{"formula": "monoclinic HfO2", "case": "N_O–N_O pair, on the O site with 3 Hf neighbours at a mean 2.08 Å and the O site with 3 Hf neighbours at a mean 2.08 Å, net spin 1 μB at charge +1 and 0 μB at charge 0", "xc": "HISS", "remark": "it has rearranged away from the named sites; one charge is never the lowest (negative U); this method missed its lab check", "transition level above valence band (+1/0) [eV]": 3.63, "transition level below conduction band (+1/0) [eV]": 2.94}